Simulation summary

InAlGa3P3As2 (Cm); hybrid DFT (HSE06); energy of mixing from InAl4P3As2 and InGa4P3As2 in the Imm2 structure: 4.690 meV/atom